Computed values

With PBEsol, we obtain for an Al2NP(11-20) slab [P3m1] (5.2 Å thick) an electron affinity of 4.05 eV.

With PET-OMAD-S (machine-learned potential), we obtain for Ta5Sb2As2 [C2/m] a transverse speed of sound in a polycrystal of 2.359 km/s and an elastic Debye temperature of 291.7 K.

With PBE, we obtain for an Al(111) slab [Fm-3m] (9.3 Å thick) a surface energy of 0.86 J/m2. Experimentally, Al (fcc, Fm-3m) has a mean surface energy of 1.14 J/m².

Calculations on ScInN2 [R-3m] with LDA yield a mean electron effective mass of 0.66 m_e.